{"compound": "monoclinic BiSbTe3", "space_group": "C2/m, no. 12", "system": "2D sheet, 1 monolayer", "method": "PBEsol+D3", "electron affinity (EA) [eV]": 4.1}